A surface Ru atom (bonded to 6 Al and 4 Ru, and to C of the adsorbate; 0.1 Å above the adsorbate-free surface's top heavy atom; Ru-Al 2.53 to 2.67 Å, Ru-Ru 2.93 to 3.08 Å, Ru-adsorbate C 1.87 Å) beside reacted W(CO)6 (split into C4O4W (on Al and Ru) and 2 × CO (on Ru)) on bare, unpassivated (110) RuAl (surface coverage 1.00 nm⁻²) was studied in RPBE ΔSCF on r2SCAN+rVV10 geometries (remark: its lab check passed, but had no case like this; other products may be lower), where its binding energy offset of the ruthenium 3d5/2 photoemission peak from the substrate's own peak equals 0.55 eV. Al3Zr [I4/mmm] (0.2 at.% excess Zr, D023 structure) was studied in RPBE + transition-state theory with r2SCAN vibrations (remark: the same calculation in r2SCAN missed its lab check on diffusion in compounds; a lower path may exist), where its in-plane (basal) diffusion activation energy Q at 300 °C for net transport of entire formula units (not tracer diffusion) equals 2.10 eV, its log10[D_f.u. (cm² s⁻¹)] for net mass transport, not tracer diffusion, at 100 °C, ⊥ c equals -32.4, its log10[D_f.u. (cm² s⁻¹)] for net mass transport, not tracer diffusion, at 300 °C, ⊥ c equals -22.5 and its log10[D_f.u. (cm² s⁻¹)] for net mass transport, not tracer diffusion, at 400 °C, ⊥ c equals -19.8. wurtzite-type AlN with zinc substituted on 12.5% and zirconium on 12.5% of the cation sites (zero stress, single Al36Zn6Zr6N48 SQS, homogeneous polarization switching via the nonpolar h-BN-like phase) was studied in r2SCAN meta-GGA (remark: the same calculation in r2SCAN+rVV10 missed its lab check; real films switch at far lower fields), where its E_c (intrinsic, max. path slope, forward) equals 22.7 MV/cm and its intrinsic E_c from the steepest slope of the path (backward) equals 22.9 MV/cm. An Al dopant on a Hf site complexed with a N dopant on an O site in monoclinic HfO2 [P21/c] (charge +3, spin 1/2, on the O site with 3 Hf at a mean 2.08 Å, about C1 symmetry, nucleus: O with 1 N at 1.35 Å and 2 Hf at 2.16 to 2.29 Å, 1.35 Å from the atom with the most spin) was studied in r2SCAN on HSE06 geometries, where its ¹⁷O quadrupole coupling constant equals -12.6 MHz and its ∫(ρ↑ − ρ↓) dV over the atom's Voronoi cell equals 0.113 electrons. The reaction [C2H6N]* + HfCp2Me2 → Me* + [C2H6N]Hf(C5H5)2Me (HfCp2Me2 = bis(cyclopentadienyl)dimethylhafnium) at a full inhibitor layer of bis(dimethylamino)dimethylsilane (bound by SiMe2(NMe2)2 → SiC4H12N* + C2H6N*; 1.3 per nm²) on bare (110) face of tungsten (cell footprint 1.48 nm², gas pressure set to 10 Pa) was studied in transition-state theory on rev-vdW-DF2//r2SCAN+rVV10 (remark: not checked against measurements; with estimated vibrations), where its Arrhenius activation energy at 250 °C, relative to the adsorbed state equals 1.88 eV, its log10[k(250 °C)/s⁻¹] for the adsorbed precursor state reacting equals -8.1, its log10 of the rate constant of the reverse reaction in s⁻¹ at 250 °C equals -6.0, its Arrhenius activation energy for product desorption into the gas phase at 250 °C equals 0.90 eV, its log10[k_des(product) (s⁻¹)] at 250 °C equals 12.6 and its log10 of the reaction probability at 250 °C equals -20.9. The band of the symmetric As-H stretch of AsH2 bonded to Si (one mode per cell) at the reacting site after the step AsH3(g) → AsH2* + H* (at the two atoms of one dimer (bare Si and bare Si)) on clean Si0.5Ge0.5(001)-2×1 (2.5 nm² cell) was studied in rev-vdW-DF2 (remark: the product may have lower forms), where its avg. bond length (stretching bonds) equals 1.542 Å. the gas-phase ion-pair formation e⁻ + Se(NMe2)(OH) → Se(NMe2)⁺ + OH⁻ + e⁻ was studied in PBE0-D3(BJ)//ωB97X-D3(BJ) (remark: not checked against measurements), where its thermodynamic threshold energy at 0 K equals 8.71 eV. Within r2SCAN+rVV10, the band of the wag of CH2 bonded to C and N (mixed with the umbrella of CH3 bonded to C; 3 modes per cell) at the reacting site after the step Si-H* + Hf(NEtMe)4 → Si-Hf(NEtMe)3* + HNEtMe on Si(100)-(2×1), with one H on each dimer atom (1.2 nm² cell) (remark: the product may have lower forms) is found to have a relative contribution of the named vibration to the band of 62 %. Within HISS, N_O in a-InGaZnO4 (oxygen position formerly bound to one gallium (1.83 Å) and two zinc atoms (1.93, 1.96 Å)) (remark: a learned potential made the glass; not checked against measurements, and a related check on crystals missed; a single hole may be bound too weakly; one site in one model; includes a lasting rearrangement of the glass) is found to have a donor ionization energy (1+/0) of 2.10 eV and a donor level (1+/0) above E_v of 1.40 eV. Pd2Y3 [R-3] (cell and coordinates from the r²SCAN meta-GGA) was studied in PBEsol + Boltzmann transport with a constant mean free path (remark: the same calculation in r2SCAN missed its lab check; a lower, magnetic state may exist), where its single-band carrier concentration at 295 K from the absolute value of the mean R_H equals 6.61 ×10²² cm⁻³ and its Hall mobility μ_H at 295 K per nanometer of mean free path equals 0.355 cm² V⁻¹ s⁻¹. the reaction CoCp(CO)2* → Co(CO)2* + (Cp)* on Co/Si-terminated CoSi2(110) was studied in harmonic transition-state theory on optB88-vdW//rev-vdW-DF2 (remark: the same calculation in rev-vdW-DF2 missed its lab check on barriers; it probably has a faster way to split), where its log10(k_f/s⁻¹) at 200 °C equals 10.6, its log10(k_f/s⁻¹) at 300 °C equals 11.2, its log10(k_f/s⁻¹) at 400 °C equals 11.6, its log10 of the reverse rate constant in s⁻¹ at 300 °C, per site at unit coverages equals 6.4 and its log10 γ at 300 °C, γ = reaction probability per gas-surface collision equals 0.0. Cl at a (11-21)[1-100] STGB in hcp Ru (substituted for Ru, areal solute concentration 1.19 atoms/nm²) was studied in LAK + Landauer transport (remark: the same calculation in r2SCAN missed its lab check on pure metals' clean boundaries; may not be converged), where its solute-induced increase in specific grain boundary resistance equals 0.109 fΩ m², its RA equals 0.507 fΩ m², its average reflection probability R equals 44.3 % and its Landauer conductance divided by cross-sectional area equals 0.8735 ×10¹⁵ S/m².